First-principles data

| compound | symmetry | case | theory | remark | result |
|---|---|---|---|---|---|
| clean rutile SnO2(110) surface | - | etch step *OH + *OH → *O + H2O(g) (H2O forming from OH and a neighbouring OH; once the site has reacted with 2 HBr), simulation box with 1.29 nm² in-plane area | r2SCAN+rVV10 | not checked against measurements; a higher saddle may lie on the way; includes a rearrangement after desorption; sensitive to the slab's thickness; the initial surface may have a lower form | overall energy barrier (largest increase from any state to a subsequent one, including desorption) 2.57 eV |
| gaseous AlMe2(dmp) | - | name: (3-dimethylaminopropyl)dimethylaluminium | binary-encounter-Bethe (BEB) theory on G0W0 levels//ωB97X-D3(BJ) | not checked against measurements | σ_ion (total, electron impact, 10 eV) 0.375 Å²; σ_ion (total, electron impact, 12 eV) 1.32 Å²; σ_ion (total, electron impact, 15 eV) 4.30 Å²; σ_ion (total, electron impact, 20 eV) 10.4 Å²; σ_ion (total, electron impact, 30 eV) 19.2 Å²; σ_ion (total, electron impact, 50 eV) 25.9 Å² |
| GaN (hexagonal, P63mc) with 2.78% Pb occupancy on the Ga site (1.2×10²¹ cm⁻³) | - | periodic dopants in the neutral charge state, lattice vectors of the r2SCAN-relaxed undoped host, spin-orbit effects omitted | TASK on r2SCAN geometries | not checked against measurements | mean energy of the minority-spin Pb s level in the conduction band (above the valence band edge) 3.01 eV; bottom of the minority-spin Pb s level in the conduction band (above the valence band edge) 2.80 eV; top of the minority-spin Pb s level in the conduction band (above the valence band edge) 3.10 eV; filling of the minority-spin Pb s level in the conduction band 0.0 %; share on Pb of the minority-spin Pb s level in the conduction band 31 % |
| GaP (gallium phosphide) | F-43m, No. 216 | gallium recoil atom, 144-atom simulation box at 0 K, one trajectory at recoil energy 27.1 eV, 4 bonded P neighbours, knock-on along [-1 0.15 0.55] at 46° to the direction towards one of them, P atom 4.4 Å forward along the recoil axis and 1.1 Å off it | r2SCAN molecular dynamics | - | potential energy relative to the perfect crystal at 58.31 fs 13.09 eV; potential energy relative to the perfect crystal at 85.65 fs 17.47 eV; potential energy relative to the perfect crystal at 130.96 fs 18.41 eV; potential energy relative to the perfect crystal at 196.35 fs 19.09 eV; potential energy relative to the perfect crystal at 293.5 fs 17.58 eV; potential energy relative to the perfect crystal at 436.8 fs 17.58 eV |
| β-Si3N4(0001) surface with 6.0 Cl atoms and 6.0 NH groups per nm² | - | etch step (*N)SiCl3 + Cl2(g) → *NCl + SiCl4(g) (Cl2 breaking the last Si-N back bond; once the site has reacted with 2 HCl), simulation box with 1.50 nm² in-plane area | rev-vdW-DF2//r2SCAN+rVV10 | r2SCAN+rVV10 missed its lab check on barriers; a lower path may exist; includes the strain of a crowded layer | intrinsic activation barrier (referenced to the adsorbed reactants) 1.78 eV; energy of the transition state with respect to the infinitely separated reactants 1.55 eV; reverse barrier from the adsorbed products 2.64 eV; overall energy barrier (largest increase from any state to a subsequent one, including desorption) 1.78 eV |
| amorphous indium zinc oxide with an atomic In:Zn ratio of 2:1 | - | O atom (bonded to 3 In and 1 Zn; 2.70 Å from the defect) at interstitial H (charge -1; as H on metal; nearest metals Zn at 1.7 Å, In at 1.9 Å, In at 2.7 Å, In at 3.1 Å and In at 3.2 Å) | DFT-r2SCAN | not checked against measurements; a learned potential made the glass; usually not the lowest form at this charge; without the cell's charged background, about 0.2 eV higher per unit of positive charge; with the core hole its sign may differ | initial-state ΔBE(O 1s) vs. the O mean in the defect-free film -0.36 eV; defect-induced initial-state shift in the O 1s binding energy of the same atom -0.08 eV |
| Ti2N (dititanium nitride) | P4_2/mnm, No. 136 | K solute, chemical potentials bounded by the elemental phases or spontaneous vacancy formation, competing compounds not considered | optB86b-vdW on r2SCAN geometries | the same calculation in r2SCAN missed its lab check; this route is in doubt | Ti-rich equilibrium activation enthalpy of diffusion via V_Ti, with its most stable site as the zero of energy 5.41 eV; activation energy for Ti-vacancy-mediated diffusion at equilibrium under N-rich conditions, referenced to the most stable site 3.24 eV |
| amorphous indium gallium oxide with an atomic In:Ga ratio of 1:5 | - | O atom (bonded to 1 In and 2 Ga; 3.56 Å from the defect) (the lower in coupling of 2 such) at an O vacancy holding one H (charge +1; as H on metal; the missing O was bonded to 3 Ga; nearest metals Ga at 1.8 Å, Ga at 1.9 Å, Ga at 2.2 Å, Ga at 3.6 Å and Ga at 3.8 Å) | HSE06 on r2SCAN geometries | such values missed their lab check; a learned potential made the glass | nuclear quadrupole coupling constant C_Q of ¹⁷O 5.59 MHz |
| β-Ga2O3 | C2/m | interstitial As, charge +5, no free-carrier scattering, 1e20 defects/cm³ | HSE06 (partly with r2SCAN force constants) + T-matrix and Boltzmann transport | the same calculation in r2SCAN missed its lab check on dopants that give free carriers; the defect's scattering is probably a little low | mean phonon-defect scattering rate τ⁻¹ at 1.5 THz from the force-constant perturbation VK alone 52 ns⁻¹; mean phonon-defect scattering rate τ⁻¹ at 2 THz from the force-constant perturbation VK alone 230 ns⁻¹; mean phonon-defect scattering rate τ⁻¹ at 3 THz from the force-constant perturbation VK alone 260 ns⁻¹; mean phonon-defect scattering rate τ⁻¹ at 4 THz from the force-constant perturbation VK alone 270 ns⁻¹; mean phonon-defect scattering rate τ⁻¹ at 6 THz from the force-constant perturbation VK alone 300 ns⁻¹ |
| single Cr adatom at a type-A step edge (square microfacet) of Ir(111) | - | - | transition-state theory on RPBE with r2SCAN+rVV10's prefactor | the same calculation in r2SCAN+rVV10 missed its lab check on barriers | hop frequency per pathway on the terrace at 25 °C 3.9e+09 s⁻¹; hop frequency per pathway on the terrace at 100 °C 1.4e+10 s⁻¹; hop frequency per pathway on the terrace at 250 °C 6.2e+10 s⁻¹ |
| amorphous indium gallium oxide with an atomic In:Ga ratio of 2:1 | - | O atom (bonded to 3 In and 1 Ga at 1.89 to 2.49 Å), non-defective cell, melt-quench realization 7 | r2SCAN with semicore states | such values missed their lab check; a learned potential made the glass | nuclear quadrupole coupling constant C_Q of ¹⁷O -4.18 MHz |
| pristine GaAs(110) after adsorption of 0.7 HCl/nm² | - | periodic surface cell, 1.35 nm² in area | r2SCAN+rVV10 | from a provisional projection | initial mean ICOHP of intact As–Ga backbonds, surface As later bonded to 1 added H -5.25 eV; post-modification mean ICOHP of surviving back bonds to Ga at surface As bonded to 1 added H -4.79 eV |
| a CuInP2S6-type monolayer of CuGaP2Se6 | - | in a form with no polar shift, on the polar form's lattice | DFT-PBEsol | not checked against measurements | relative energy with respect to the polar structure 28.77 meV per 10-atom cell |
| amorphous In-Ga-Zn oxide (In:Ga:Zn = 4:1:1) | - | O atom (bonded to 1 In and 2 Zn; 2.87 Å from the defect) at an O vacancy holding two H (charge 0; as two H on metals; the missing O was bonded to 3 In and 1 Zn; nearest metals In at 2.2 Å, Zn at 2.2 Å, In at 2.3 Å, In at 2.5 Å and Ga at 3.2 Å) | DFT-r2SCAN | such values missed their lab check; a learned potential made the glass | nuclear quadrupole coupling constant C_Q of ¹⁷O 4.45 MHz; EFG asymmetry parameter η 0.42 |
| a-Al2O3/a-InGaZnO4 stack | - | O vacancy with added 2 F (charge 0; 2.3 Å into the amorphous Al2O3 from the interface; nearest its centre are F at 1.0 Å, F at 1.3 Å and Al at 1.6 Å) in a stack | PBEsol on HSE06 geometries | atoms' shifts narrowly missed their lab check; one small model of the interface | defect-induced Al 2p BE shift in the initial-state approximation (one atom, 1.6 Å from the defect center) 0.82 eV; defect-induced Al 2p BE shift in the initial-state approximation (one atom, 2.4 Å from the defect center) 0.53 eV; defect-induced initial-state O 1s binding-energy shift for one atom 2.6 Å from the defect center (lower-valued of 2 site types at that distance) -0.06 eV; defect-induced O 1s core-level binding energy shift (initial-state approximation, single atom at 2.6 Å from the defect centre, higher-valued of 2 groups there) 0.33 eV; defect-induced Al 2p BE shift in the initial-state approximation (one atom, 2.6 Å from the defect center) -0.07 eV; defect-induced In 3d BE shift in the initial-state approximation (one atom, 2.6 Å from the defect center) 0.53 eV |
| SnSSe (Se-Sn-S from the bottom) on GaSe bilayer in AbbA CaB stacking | - | anion positions in capital letters, lowest plane first, strained to remove the lattice mismatch | HSE06 on r2SCAN+rVV10 geometries | not checked against measurements | vacuum-aligned VBM (upper-side vacuum as zero, at 0.21 of the Γ-to-K path) -6.541 eV; contribution of layer 1 from the bottom to the valence band maximum 90 %; contribution of layer 2 from the bottom to the valence band maximum 10 %; CB edge position (M point) vs. top vacuum level -5.232 eV; layer 1 character of the conduction-band minimum (bottom layer = 1) 1 %; layer 2 character of the conduction-band minimum (bottom layer = 1) 99 % |
| polar Pca2₁ phase of Hf0.5Zr0.5O2 with 6.25 cat.% Ga and 6.25 cat.% P | - | no applied stress, one SQS realization with cell contents Hf14Zr14Ga2P2O64 | r2SCAN+rVV10 | - | average effective coordination number of P 4.0; average bond length of P 1.561 Å; average effective coordination number of O 2.9; average bond length of O 2.038 Å |
| C2 dissociation (C2* → 2 C*) on the mixed Al/Ru termination of RuAl(110) | - | - | harmonic transition-state theory on optB88-vdW//rev-vdW-DF2 | the same calculation in rev-vdW-DF2 missed its lab check on barriers | log10 of the forward rate coefficient in s⁻¹ at 200 °C 0.5; log10 of the forward rate coefficient in s⁻¹ at 300 °C 2.7; log10 of the forward rate coefficient in s⁻¹ at 400 °C 4.2; log10 of the reverse rate constant in s⁻¹ at 300 °C, per site at unit coverages -4.1 |
| baddeleyite (zirconia) | - | Ir atom occupying a Zr lattice site (Ir_Zr), charge +2, spin 3/2, about C1 symmetry, nucleus: Zr with 7 O at 2.03 to 2.42 Å, 3.4 Å from the atom with the most spin | DFT-HSE06 | not checked against measurements | CQ(⁹¹Zr) -33.6 MHz; EFG asymmetry parameter η 0.55 |
| SiMe4 adsorbed on fluorinated rutile TiO2(110), with 5.2 terminal F and 5.2 bridging F per nm² | - | coverage 0.87 × 10¹⁴ cm⁻², molecular state | ωB97M-V//r2SCAN+rVV10 | not checked against measurements; depends on the slab's thickness; the surface is metastable, as it has a lower form | electronic adsorption energy ΔE_ads, exothermic negative -0.38 eV |
| reaction Pt(CH3)2(CO)2(g) + Si2H6(g) → Pt(SiH3)(CH3)(CO)2(g) + SiH3CH3(g) | - | - | ωB97X-D3(BJ) | - | molar reaction entropy ΔrS at T = 298 K and p = 1 bar -4.1 J/(mol K); zero-point energy difference (products minus reactants) 1.7 kJ/mol |
| ferroelectric LiNbO3 | R3c | Cu on Nb's site | DD-RSH-CAM | less sure for a partly filled d or f shell; this method missed its lab check | (3+/1+) level relative to the valence band maximum 2.15 eV; (3+/1+) level's depth below the conduction band minimum 4.04 eV; (1+/0) level relative to the valence band maximum 2.51 eV; (1+/0) level's depth below the conduction band minimum 3.68 eV; (0/3-) level relative to the valence band maximum 2.63 eV; (0/3-) level's depth below the conduction band minimum 3.56 eV |
| amorphous gallium zinc oxide with an atomic Ga:Zn ratio of 1:2 | - | O atom (bonded to 3 Zn at 1.88 to 1.93 Å), non-defective cell, melt-quench realization 4 | LAK on r2SCAN geometries | such values missed their lab check; a learned potential made the glass | nuclear quadrupole coupling constant C_Q of ¹⁷O 4.64 MHz |
| surface reaction H2(a) → 2 H(a) on molybdenum (110) precovered with 2.3 ethylbenzene (PhEt) molecules per square nanometre | - | 1.75 nm² cell, PhEt: ethylbenzene | harmonic transition-state theory on rev-vdW-DF2 | this method missed its lab check on clean surfaces' barriers; any barrier to entering the layer is left out | log10 of the reactive sticking probability at 300 °C, assuming no blocking by the layer 0.0 |